| crystal | symmetry | functional | result |
|---|---|---|---|
| cubic GaVMn$_2$ | Fm-3m | DFT-r2SCAN | density 6.91 g/cm³; energy above competing phases -42 meV/atom; cohesive energy 3.80 eV/atom; states at Fermi level 0.49 per eV per atom |
| tetragonal MoZrO$_4$ | I4$_1$/amd | r2SCAN+U | net moment 0.33 μB/atom |
| Na4WO5 | P-1 | the RPA on the volume (on PBEsol's orbitals) | volume by the RPA 11.96 Å³ per atom |
| tetragonal Cu$_2$La$_4$O | I4/mmm | the RPA on the bulk modulus (on r2SCAN's orbitals) | bulk modulus by the RPA 65.1 GPa |